* a-InGaZnO4 at a low density of 5.53 g/cm³, Zn atom (bonded to 4 O at 1.87 to 2.04 Å), quenched structure 3, no defects: r2SCAN with semicore states (remark: such values missed their lab check; a learned potential made the glass) zinc-67 quadrupolar coupling C_Q 29.4 MHz